Within hybrid DFT (HSE06), Be(C)–O(C) in diamond (C) (charge +1, spin 1/2, about Cs symmetry, nucleus: C with 4 C at 1.50 to 1.55 Å, 1.5 Å from the atom with the most spin) is found to have an A(¹³C) principal value (smallest in magnitude) of -6.66 MHz, a ¹³C hyperfine principal value A2 (intermediate in magnitude) of -12.6 MHz, a ¹³C hyperfine principal value Azz (largest in magnitude) of -13.6 MHz and a core-polarization correction to the ¹³C Fermi-contact hyperfine coupling of -0.53 MHz.

Within RPBE, Cl on the Cu site at the (112)[1-10] symmetric tilt grain boundary in θ-CuAl2 (one impurity atom per 0.83 nm²) (remark: not checked against measurements; the solute relaxes over 1 Å off that site) is found to have a segregation energy from its most stable form, off the lattice sites beside an empty Cu site, in bulk CuAl2 (negative if bound) (most stable site) of -1.33 eV.